## CdCrF5 (space group C2/c)
r²SCAN results
calculated gap between filled and empty bands at the mesh's k-points, which can be wider than the band gap (0 if under 0.1 eV): 2.62 eV

## TaWFe4 (space group P-3m1)
GGA-PBE results
calculated gap between filled and empty bands at the mesh's k-points, which can be wider than the band gap (0 if under 0.1 eV): 0.00 eV

## MnHgF₄ (space group I4/mcm)
r²SCAN results
calculated gap between filled and empty bands at the mesh's k-points, which can be wider than the band gap (0 if under 0.1 eV): 0.62 eV

## Na3CrO3 (space group P213)
PBE+U results
calculated gap between filled and empty bands at the mesh's k-points, which can be wider than the band gap (0 if under 0.1 eV): 1.13 eV